formula & case & functional & atomic spin population (Voronoi partitioning) [electrons] & net s-electron spin within the atom's projector augmented-wave sphere [electrons] & p-projected spin magnetization within the atom's PAW sphere [electrons] & d-orbital spin population in the atom's PAW sphere [electrons] \\
\hline
zinc-blende gallium phosphide & vacancy–magnesium defect pair (v$_\text{P}$–Mg$_\text{Ga}$), charge -1, spin 1/2, about Cs symmetry, nucleus: Ga with 4 P at 2.35 to 2.36 Å, 3.95 Å from the atom with the most spin, mean of 2 alike & DFT-HSE06 & 0.025 & 0.008 & 0.012 & 0.004 \\